| Formula | Symmetry | Functional | Absolute value of eQV_zz/h at the magnesium nucleus [MHz] | Mg NQR frequency ν_NQR (highest line) [MHz] | Principal EFG component Vzz at the Zn site [×10²¹ V/m²] | EFG asymmetry parameter η at the Zn site | Absolute value of eQV_zz/h at the zinc nucleus [MHz] | Zn NQR frequency ν_NQR (highest line) [MHz] |
|---|---|---|---|---|---|---|---|---|
| Ca₂MgZn₂ | Cmmm | r2SCAN | 7.25 | 2.15 | 5.12 | 0.19 | 15.1 | 4.50 |